Calculated properties

Compound; System; Theory; Remark; Result
polar Pca2₁ phase of HfO2 with 18.8 cat.% Cr and compensating vacancies on 4.69% of O sites; stress-free, Hf26Cr6O61 SQS supercell, one configuration; r2SCAN+rVV10; -; "effective coordination number of Cr 5.2; mean bond length of Cr 1.986 Å; effective coordination number of Hf 6.5; mean bond length of Hf 2.115 Å; effective coordination number of O 3.3; mean bond length of O 2.094 Å"
polar Pca2₁ phase of ZrO2 with 12.5 cat.% Cr and compensating vacancies on 3.12% of O sites; stress-free, Zr28Cr4O62 SQS supercell, one configuration; r2SCAN+rVV10; -; "effective coordination number of Cr 5.8; mean bond length of Cr 2.012 Å; effective coordination number of Zr 6.5; mean bond length of Zr 2.133 Å; effective coordination number of O 3.3; mean bond length of O 2.117 Å"
tetragonal (P42/nmc) Hf0.5Zr0.5O2 with Cr on 12.5% of the cation sites and compensating vacancies on 3.12% of the O sites; stress-free, one quasi-random Hf14Zr14Cr4O62 cell; r2SCAN+rVV10; the tetragonal cell is distorted, and is tetragonal only on average; "effective coordination number of Cr 5.6; mean bond length of Cr 1.995 Å; effective coordination number of Hf 6.6; mean bond length of Hf 2.130 Å; effective coordination number of Zr 6.7; mean bond length of Zr 2.145 Å"